Simulation summary

## Bi$_{10}$Se$_{3}$ (R$\bar{3}$m), Cl dopant on a Se site ($\mathrm{Cl_{Se}}$) (3-fold site), 1 in 12
PET-MAD-S 1.6+D3(BJ) (machine-learned potential) results
substitution energy: -0.11 eV

## Pd$_{2}$AgCu$_{3}$ (P4/mmm)
HSE results
remark: doubtful: it includes the strain energy of another functional's geometry
formation energy: -0.15 eV/atom

## VNiGe (P2$_{1}$/m)
LDA results
density of states within about 0.2 eV of the Fermi level: 0.601 states/eV per atom

## Ru$_{2}$CoNi$_{2}$Al$_{5}$ (P4/mmm)
PBEsol+SOC results
remark: doubtful
density of states within about 0.2 eV of the Fermi level: 0.465 states/eV per atom

## Li$_{2}$RuBr$_{6}$ (R$\bar{3}$)
LDA results
largest spin moment on one atom: 1.232 μB

## Na$_{3}$H$_{2}$I (0 1 0) (Immm), 9.4 Å film
TASK results
ionization potential: 5.16 eV

## Cs2Se, (010) film, about 10 Å thick, with K for the outermost Cs
MS-B86bl results
electron affinity: 0.95 eV

## MgY$_{2}$Ag (Fm$\bar{3}$m), Pt dopant on an Ag site ($\mathrm{Pt_{Ag}}$), 1 in 8
PET-OMat-S (machine-learned potential) results
substitution energy: -1.78 eV

## BaCaPb (Pnma), Sn dopant on a Pb site ($\mathrm{Sn_{Pb}}$), 1 in 8
GGA-PBEsol results
substitution energy: -0.26 eV

## Sb$_{6}$S$_{4}$Te$_{5}$ (C2/m), nanosheet, 1 layer
HSE06+D3 results
mean distance to the nearest neighbour: 2.736 Å
height between the outermost atoms: 7.770 Å
lattice constant a: 4.088 Å
lattice constant b: 21.10 Å

## Ti3Ni5 (P4/mmm), (110) surface, 6.5 Å film
GGA-PBEsol results
theoretical band gap: 0.00 eV

## ZrTe2 (R-3m), sheet, 4 layers
HSEsol+SOC results
remark: doubtful
work function: 4.95 eV

## ordered In$_{0.25}$Al$_{0.75}$P$_{0.25}$As$_{0.75}$ (11$\bar{2}$0) (P3m1), 4.0 Å film
HSE results
theoretical smallest direct gap: 2.814 eV

## Sc3In3Ga2N8 (C2/m), S substituting for N (site 5 of 5), 1 in 24
TASK results
theoretical widest gap near the Fermi level: 1.790 eV
theoretical gap between filled and empty levels: 0.000 eV

## Y8IrZn2 (C2/m), (100) surface, 8.4 Å film
HSE results
work function: 3.18 eV

## pseudowollastonite-type strontium metasilicate, Lu dopant on a Sr site ($\mathrm{Lu_{Sr}}$) (site 2 of 2), 1 in 6
SevenNet-0+D3(BJ) (machine-learned potential) results
substitution energy: 0.41 eV